crystal	symmetry	functional	density [g/cm³]	energy above competing phases [meV/atom]	cohesive energy [eV/atom]	states at Fermi level [per eV per atom]
SrCuGa	P-6m2	r2SCAN meta-GGA	5.16	60	3.14	0.60